La2BiO2 (I4/mmm) (+3.38% shear strain between [001] and [100]) was studied in HSE06, where its electronic density of states near the Fermi level (within about 0.2 eV) equals 0.126 states/eV per atom, its energy relative to the unstrained structure equals 1.870 meV/atom and its shear stress σs equals 0.753 GPa.
Within WC, trigonal BaSi2 (P-3m1) (-1.5% biaxial strain in the (0001) plane) is found to have an electronic density of states near the Fermi level (within about 0.2 eV) of 0.317 states/eV per atom and a ⟨vF⟩ of 5.699 10⁵ m/s.
Within r2SCAN+SOC, La2PTe (R-3m) (on the lattice of La2AsTe) is found to have an electronic density of states near the Fermi level (within about 0.2 eV) of 0.461 states/eV per atom and a ⟨vF⟩ of 4.942 10⁵ m/s.
Within PBEsol, Cu4GaAl3 (P4/mmm) is found to have an electronic density of states near the Fermi level (within about 0.2 eV) of 0.269 states/eV per atom.
Within PBEsol+SOC, Ca2Pt3Sb (R-3m) is found to have an electronic density of states near the Fermi level (within about 0.2 eV) of 0.441 states/eV per atom.
W3Rh2Pt (P4/mmm) was studied in LDA, where its electronic density of states near the Fermi level (within about 0.2 eV) equals 0.526 states/eV per atom.
SrPb2Bi (P4/mmm) (+1.6% biaxial strain in the (110) plane) was studied in OFR2 (remark: doubtful), where its electronic density of states near the Fermi level (within about 0.2 eV) equals 0.576 states/eV per atom.
ScAlNAs (R3m) (in the unit cell of GaAlNAs) was studied in PBEsol, where its electronic density of states near the Fermi level (within about 0.2 eV) equals 0.182 states/eV per atom.
Within HSE06, Ti3Mo5 (P4mm) (remark: doubtful) is found to have an electronic density of states near the Fermi level (within about 0.2 eV) of 0.697 states/eV per atom.
MAX-phase Nb2GaC was studied in HSE06, where its electronic density of states near the Fermi level (within about 0.2 eV) equals 0.354 states/eV per atom.
Within rVV10, Si2Te3 (R-3m) (in the unit cell of Ge2Te3) is found to have an electronic density of states near the Fermi level (within about 0.2 eV) of 0.581 states/eV per atom.
SrNi2Si (R-3m) was studied in HSE12, where its electronic density of states near the Fermi level (within about 0.2 eV) equals 0.471 states/eV per atom and its ⟨vF⟩ equals 6.539 10⁵ m/s.
ZrNbSi (Ima2) was studied in HSE03+SOC, where its electronic density of states near the Fermi level (within about 0.2 eV) equals 0.538 states/eV per atom.
NbMo2 (Cmcm) was studied in OFR2, where its electronic density of states near the Fermi level (within about 0.2 eV) equals 0.509 states/eV per atom.
Ti2AlC (R-3m) (ε_biax = -1.5% in the (11-20) plane, all other strains zero) was studied in PBEsol, where its electronic density of states near the Fermi level (within about 0.2 eV) equals 0.367 states/eV per atom, its ⟨vF⟩ equals 3.904 10⁵ m/s, its energy relative to the unstrained structure equals 7.097 meV/atom and its avg. in-plane stress (+ = tension) equals -5.703 GPa.
Within HSEsol, BaPdZnIn (R3m) is found to have an electronic density of states near the Fermi level (within about 0.2 eV) of 0.470 states/eV per atom and a ⟨vF⟩ of 5.479 10⁵ m/s.